Calculated properties

RPBE//r²SCAN+rVV10 run on MgCl2(10-14), reaction Mg* + 2 Cl* + Hdmae(g) → Mg vacancy + MgCl(dmae)(g) + HCl(g) (dmae = 2-dimethylaminoethoxide) at a top Mg atom (originally bonded to 5 Cl), lateral cell area of 1.56 nm² (remark: r2SCAN+rVV10 missed its lab check on which materials etch) finished: overall reaction energy per atom removed = 2.15 eV
rev-vdW-DF2//r²SCAN+rVV10 run on MgF2(110), reaction Mg* + 2 F* + 2 Hacnac(g) → Mg vacancy + Mg(acnac)2(g) + 2 HF(g) (acnac = 4-iminopent-2-en-2-olate) at a top Mg atom (originally bonded to 5 F), lateral cell area of 1.58 nm² (remark: r2SCAN+rVV10 missed its lab check on which materials etch) finished: overall reaction energy per atom removed = 4.68 eV
r²SCAN+rVV10 run on fluorinated rutile SnO2(110), with 9.3 F per nm², reaction Sn* + 4 F* + 2 THF(g) → Sn vacancy + SnF4(THF)2(g) at a top Sn atom (originally bonded to 5 O and 1 F), 1.29 nm² cell (remark: not checked against measurements; sensitive to the slab's thickness) finished: overall reaction energy per atom removed = 3.69 eV
rev-vdW-DF2//r²SCAN+rVV10 run on MnCl2(10-14), reaction Mn* + 2 Cl* + iPrOH(g) → Mn vacancy + MnCl(OiPr)(g) + HCl(g) at a top Mn atom (originally bonded to 5 Cl), lateral cell area of 1.58 nm² (remark: r2SCAN+rVV10 missed its lab check on which materials etch) finished: overall reaction energy per atom removed = 2.99 eV
RPBE//r²SCAN+rVV10 run on bulk crystalline AlF3 in R-3c, etch reaction AlF3(s) + DME(g) → AlF3(DME)(g) (DME = 1,2-dimethoxyethane) (remark: only r2SCAN+rVV10 has a lab check's verdict) finished: overall reaction energy per atom removed = 0.91 eV
rev-vdW-DF2//r²SCAN+rVV10 run on CoCl2 (10-14) with one CoCl2 unit added, reaction Co* + 2 Cl* + CH3CN(g) → CoCl2(CH3CN)(g) at the added Co atom (originally bonded to 4 Cl), lateral cell area of 1.49 nm² (remark: not checked against measurements) finished: overall reaction energy per atom removed = 0.29 eV
r²SCAN+rVV10 run on amorphous ZrF4, reaction Zr* + 4 F* + 3 SiH4(g) → Zr vacancy + ZrH3F(g) + 3 SiH3F(g) at a top Zr atom (originally bonded to 6 F), 1.39 nm² cell (remark: this method missed its lab check on which materials etch; one site of one small amorphous model) finished: overall reaction energy per atom removed = 6.61 eV
HSE06-D3(BJ)//r²SCAN+rVV10 run on bulk crystalline SrF2 in Fm-3m, etch reaction SrF2(s) + NH3(g) → SrF2(NH3)(g) (remark: only r2SCAN+rVV10 has a lab check's verdict) finished: overall reaction energy per atom removed = 3.74 eV
RPBE//r²SCAN+rVV10 run on m-ZrO2(-111) fluorinated to 18.0 F per nm², reaction Zr* + 4 F* + CH3CN(g) → Zr vacancy + ZrF4(CH3CN)(g) at a top Zr atom (originally bonded to 6 F; already out on the surface, 6.4 Å from its lattice site), after surface restructuring, in a cell of 1.33 nm² (remark: not checked against measurements; the surface has many rebuilt forms, and lower ones may exist; the surface is metastable, as it has a lower form) finished: overall reaction energy per atom removed = 0.43 eV
ωB97M-V//r²SCAN+rVV10 run on NiCl2(10-14) with one added NiCl2 unit, reaction Ni* + 2 Cl* + 2 CH3OH(g) → Ni(OCH3)2(g) + 2 HCl(g) at the added Ni atom (originally bonded to 4 Cl), 1.44 nm² cell (remark: r2SCAN+rVV10 missed its lab check on which materials etch) finished: overall reaction energy per atom removed = 3.06 eV
rev-vdW-DF2//r²SCAN+rVV10 run on ScF3(100) at its sixfold site, reaction Sc* + 3 F* + CO(g) → Sc vacancy + ScF3(CO)(g) at a top Sc atom (originally bonded to 6 F), 1.62 nm² cell (remark: not checked against measurements; includes a rearrangement of the surface; the vacancy's form may be peculiar to r2SCAN+rVV10) finished: overall reaction energy per atom removed = 3.76 eV
RPBE//r²SCAN+rVV10 run on HfF4(-111), reaction Hf* + 4 F* + 4 C2H6(g) → Hf vacancy + Hf(C2H5)4(g) + 4 HF(g) at a top Hf atom (originally bonded to 6 F), lateral cell area of 1.78 nm² (remark: r2SCAN+rVV10 missed its lab check on which materials etch) finished: overall reaction energy per atom removed = 11.30 eV
rev-vdW-DF2//r²SCAN+rVV10 run on FeCl2(10-14), reaction Fe* + 2 Cl* + 2 NH3(g) → Fe vacancy + FeCl2(NH3)2(g) at a top Fe atom (originally bonded to 5 Cl), lateral cell area of 1.50 nm² (remark: not checked against measurements; includes a rearrangement of the surface; its electronic state is in doubt; the vacancy's form may be peculiar to r2SCAN+rVV10) finished: overall reaction energy per atom removed = -0.42 eV
r²SCAN+rVV10 run on fluorinated (0001)-oriented alpha-phase Al2O3, fluorine areal density 10.2×10¹⁴ cm⁻², reaction Al* + 3 F* + NH3(g) → Al vacancy + AlF2(NH2)(g) + HF(g) at a top Al atom (originally bonded to 3 F and 3 O), after surface restructuring, in a cell of 1.37 nm² (remark: this method missed its lab check on which materials etch; the surface has many rebuilt forms, and lower ones may exist) finished: overall reaction energy per atom removed = 5.66 eV
RPBE//r²SCAN+rVV10 run on YF3(010), reaction Y* + 3 F* + 2 HI(g) → Y vacancy + YFI2(g) + 2 HF(g) at a top Y atom (originally bonded to 8 F), 1.66 nm² cell (remark: r2SCAN+rVV10 missed its lab check on which materials etch) finished: overall reaction energy per atom removed = 3.76 eV
rev-vdW-DF2//r²SCAN+rVV10 run on bulk NiO in Fm-3m, etch reaction NiO(s) + 2 HCl(g) + NH3(g) → NiCl2(NH3)(g) + H2O(g) (remark: only r2SCAN+rVV10 has a lab check's verdict) finished: overall reaction energy per atom removed = -0.54 eV
r²SCAN+rVV10 run on β-PbF2(111), reaction Pb* + 2 F* + 2 CH4(g) → Pb vacancy + Pb(CH3)2(g) + 2 HF(g) at a top Pb atom (originally bonded to 7 F), 1.35 nm² cell (remark: this method missed its lab check on which materials etch; may include a rearrangement of the surface; the vacancy's form may be peculiar to r2SCAN+rVV10) finished: overall reaction energy per atom removed = 5.95 eV
r²SCAN+rVV10 run on AgCl(100), reaction Ag* + Cl* + PMe3(g) → Ag vacancy + AgCl(PMe3)(g) at a top Ag atom (originally bonded to 4 Cl), lateral cell area of 1.81 nm² (remark: not checked against measurements; the whole slab distorted, so it may not be the real surface) finished: overall reaction energy per atom removed = 0.94 eV
rev-vdW-DF2//r²SCAN+rVV10 run on SnF4(001), reaction Sn* + 4 F* + 4 HI(g) → Sn vacancy + SnI4(g) + 4 HF(g) at a top Sn atom (originally bonded to 6 F), 1.65 nm² cell (remark: r2SCAN+rVV10 missed its lab check on which materials etch) finished: overall reaction energy per atom removed = 0.72 eV
HSE06-D3(BJ)//r²SCAN+rVV10 run on fluorinated bixbyite In2O3(111), with 3.4 F per nm², reaction In* + 3 F* + 2 THF(g) → In vacancy + InF3(THF)2(g) at a top In atom (originally bonded to 3 O and 3 F), 1.78 nm² cell (remark: not checked against measurements) finished: overall reaction energy per atom removed = 4.01 eV
ωB97M-V//r²SCAN+rVV10 run on bulk crystalline CdF2 in Fm-3m, etch reaction CdF2(s) + 2 pyridine(g) → CdF2(py)2(g) (py = pyridine) (remark: only r2SCAN+rVV10 has a lab check's verdict) finished: overall reaction energy per atom removed = 1.34 eV
rev-vdW-DF2//r²SCAN+rVV10 run on six-coordinated surface site of GaF3(01-12), reaction Ga* + 3 F* + 2 Zn(C2H5)2(g) → Ga vacancy + GaF(C2H5)2(g) + 2 ZnF(C2H5)(g) at a top Ga atom (originally bonded to 6 F), lateral cell area of 2.01 nm² (remark: r2SCAN+rVV10 missed its lab check on which materials etch) finished: overall reaction energy per atom removed = 2.67 eV
ωB97M-V//r²SCAN+rVV10 run on LaCl3(10-10), reaction La* + 3 Cl* + 2 C2H6(g) → La vacancy + LaCl(C2H5)2(g) + 2 HCl(g) at a top La atom (originally bonded to 8 Cl), lateral cell area of 1.96 nm² (remark: r2SCAN+rVV10 missed its lab check on which materials etch) finished: overall reaction energy per atom removed = 10.79 eV
ωB97M-V//r²SCAN+rVV10 run on CaF2(111), reaction Ca* + 2 F* + 2 HCOOH(g) → Ca vacancy + Ca(HCOO)2(g) + 2 HF(g) at a top Ca atom (originally bonded to 7 F), lateral cell area of 1.52 nm² (remark: r2SCAN+rVV10 missed its lab check on which materials etch) finished: overall reaction energy per atom removed = 5.76 eV